DFT results

At the optB86b-vdW on r2SCAN geometries level, vacancy-mediated germanium diffusion in rhodium aluminide (Pm-3m, No. 221) (on the Al sublattice, in a pair with one Al vacancy) (remark: not checked against measurements; an upper bound; activation energies built on it missed their lab check) shows a migration barrier in all three dimensions of 2.08 eV and a maximum saddle-point energy of the dopant-moving jumps, with the lowest dopant–vacancy pair as zero of 1.57 eV.
According to r2SCAN meta-GGA, an O atom (neighbours Ga at 1.85 Å (which has 3 O), Ga at 1.92 Å (4 O), Ga at 2.05 Å (5 O); 2.36 Å from the defect) at an O vacancy holding one H (charge +1; as H on metal; the missing O was bonded to 3 Ga; nearest metals Ga at 1.7 Å, Ga at 2.1 Å, Ga at 2.2 Å, Ga at 3.4 Å and Ga at 3.6 Å) in amorphous In-Ga mixed oxide with a molar In-to-Ga ratio of 1:5 (remark: such values missed their lab check; a learned potential made the glass; the structure isn't a minimum in HSE06) has a C_Q (e²qQ/h) of ¹⁷O of 6.66 MHz and an asymmetry ηQ of the quadrupole coupling tensor of 0.72.
At the LAK on r2SCAN geometries level, an O atom (bonded to 1 Ga and 2 Zn; 3.03 Å from the defect) at interstitial H (charge -1; as H on metal; nearest metals Zn at 1.7 Å, Ga at 1.7 Å, Zn at 2.7 Å, Zn at 3.0 Å and Zn at 3.1 Å) in amorphous Ga-Zn mixed oxide with a molar Ga-to-Zn ratio of 1:2 (remark: such values missed their lab check; a learned potential made the glass; usually not the lowest form at this charge) shows a C_Q (e²qQ/h) of ¹⁷O of 4.58 MHz.
At the r2SCAN meta-GGA level, an O atom (bonded to 2 In and 2 Ga; 2.14 Å from the defect) at an O vacancy (charge +2; the missing O was bonded to 1 In, 1 Ga and 2 Zn; nearest metals Ga at 1.9 Å, Zn at 2.3 Å, Zn at 2.3 Å, In at 2.8 Å and Zn at 3.4 Å) in amorphous multicomponent oxide with In, Ga and Zn cations in a mole ratio of 1:3:2 (remark: not checked against measurements; a learned potential made the glass; without the cell's charged background, about 0.2 eV higher per unit of positive charge; with the core hole its sign may differ) shows an initial-state contribution to the O 1s binding energy shift from the average over O atoms in the defect-free film of 0.48 eV and an initial-state chemical shift of the O 1s XPS binding energy from the same atom's defect-free value of 0.07 eV.
At the r2SCAN ΔSCF on r2SCAN+rVV10 geometries level, a surface O atom (bonded to H and 2 Al, and to Al of the adsorbate; donating 2 H bonds to O; 0.2 Å above the adsorbate-free surface's top heavy atom) beside intact adsorbed Al2Me6 on hydroxylated α-Al₂O₃(0001) (15.3 bridging OH/nm²) (θ = 0.73 nm⁻²) (remark: its lab check passed, but had no case like this; partly dissociated, with a bond stretched by over 18%) shows an O 1s BE (vs. E_vac of the adsorbate-free surface, one-point calibration to experiment) of 536.50 eV, an O 1s CLS relative to the substrate component of 2.26 eV, an initial-state term of ΔEB(O 1s) relative to the substrate line of 1.84 eV and an O 1s final-state shift vs. the substrate line of 0.42 eV.
According to HSE06-D3(BJ) on r2SCAN+rVV10 geometries, monolayer boron phosphide on a polar monolayer of CuInP2Se6 (2×2 on 1×1 cells, the polar layer strained to fit, as the polar layer's dipole switches from away from boron phosphide to toward it) (remark: not checked against measurements) has a shift of the electrostatic potential in the vacuum above relative to that in the vacuum below of 0.747 V.
According to rev-vdW-DF2, substitutional Cl at an inner S site in a freestanding TiS₃ monolayer has an equilibrium charge state at midgap of 1 e.
At the r2SCAN+rVV10 level, the band of the antisymmetric C-H stretch of CH3 bonded to Al and Mo (one mode per cell) at the reacting site after the step AlMe3 → AlMe2* + Me* on adsorbate-free Mo(110) (cell area 1.1 nm²) (remark: such values missed their lab check in r2SCAN+rVV10; the product may have lower forms) shows a harmonic frequency of 3085 1/cm, an anharmonic frequency (Morse estimate) of 2953 1/cm and a harmonic frequency of the deuterated isotopologue (D replacing H) of 2284 1/cm.
At the r2SCAN on HSE06 geometries level, an iron–beryllium defect pair (Fe_Ga–Be_Ga) in gallium(III) nitride (charge 0, spin 3, about C1 symmetry, nucleus: Ga with 4 N at 1.94 to 1.96 Å, 3.22 Å from the atom with the most spin) (remark: a state with opposed spins is lower; not HSE06's ground state; the isotropic part lacks core polarization; in a test radical the isotropic part was over 25% off the all-electron value) shows a ⁶⁹Ga isotropic hyperfine coupling of 6.84 MHz and an anisotropic part (A∥ − a_iso)/2 of the ⁶⁹Ga hyperfine interaction of 0.87 MHz.
At the r2SCAN+rVV10 level, a β-Ga₂O₃(100) slab in vacuum (6 cation layers, bulk space group C2/m) (indexed on a 12.2 × 3.0 × 5.8 Å cell, 2×1 cell, bare, doped with 1 Mg for Ga and 1 interstitial H per 35 Å² cell, dopants in the outermost cation layer) (remark: not checked against measurements) shows a mean effective co-ordination number of magnesium of 4.9, an average bond length d_avg at the Mg site of 2.041 Å, an average Bader effective charge of Mg of 1.70 e, a closest Mg···H contact distance of 2.75 Å and an average bond vector change in regions remote from the dopants of 0.00 Å.
According to r2SCAN+rVV10, the band of the skeletal bend at C bonded to Mo and O (mixed with the skeletal bend at Mo bonded to five C and four Cu; the highest in wavenumber of 3 such; 3 modes per cell) at the reacting site after the step Mo(CO)6 → Mo(CO)5* + CO* on adsorbate-free Cu(111) (cell area 0.9 nm²) (remark: such values missed their lab check in r2SCAN+rVV10; the product may have lower forms) has a harmonic wave number of the lowest-energy mode in the band of 570 1/cm and a position of the band's highest-lying mode in the harmonic approximation of 589 1/cm.
At the GGA-PBEsol level, Mn on In's site in bixbyite In2O3 (Ia-3) (C2-symmetric In site, charge +2, 2 unpaired electrons) shows an on-site force constant of Mn along the softest direction of 17.8 eV/Å², an on-site force constant of Mn along the intermediate principal axis of 25.0 eV/Å² and an on-site force constant of Mn along the stiffest direction of 25.8 eV/Å².
According to RPBE//rev-vdW-DF2, Ru(CH₂CHCHCH₂)(CO)₃(a) → Ru(CO)₃(a) + CH₂CHCHCH₂(a) on Ru(0001) precovered with 7.5 × 10¹⁴ CO/cm² (surface cell area 1.59 nm²) (remark: the saddle has no imaginary mode on a rigid slab; the reactant is unbound in this method, so this means little) has an ETS − EIS, with the adsorbed reactant as initial state of 1.85 eV.
At the rev-vdW-DF2 level, the reaction H2* + Cl* → HCl* + H* on Si-terminated PtSi(011) (axes b < a < c) precovered with 6.3 Cl per nm² (surface cell area 1.58 nm²) (remark: this method missed its lab check on clean surfaces' barriers; the surface itself rearranges) shows an activation energy of the reverse reaction from the separately adsorbed products of 0.74 eV.
At the HSE06 ΔSCF on r2SCAN geometries level, a Zn atom (neighbours O at 1.93, 2.01, 2.04, 2.16 and 2.26 Å; nearest metal Zn at 2.84 Å; 2.36 Å from the defect) at interstitial H (charge +1; as a hydroxyl; nearest metals Zn at 2.4 Å, In at 2.6 Å, Zn at 2.7 Å, In at 2.7 Å and In at 2.8 Å) in amorphous In-Zn oxide (In:Zn = 5:1) (remark: not checked against measurements; a learned potential made the glass; without the cell's charged background, about 0.2 eV higher per unit of positive charge) shows a Zn 2p BE shift vs. mean Zn BE of the defect-free film of 0.36 eV.
According to GGA-PBEsol, Ar at the coincidence boundary between Mo (110) and TiN (001) (one solute per 0.84 nm² of interface, lattice-matched at 12:10 surface cells with a 26.2° twist, mismatch strain of -1.9% and -4.1% taken up by TiN) (remark: not checked against measurements; an idealized interface, with no sites tried inside the TiN) has a segregation energy at the preferred site with respect to the substitutional position in bulk Mo (negative = exothermic) of -3.02 eV.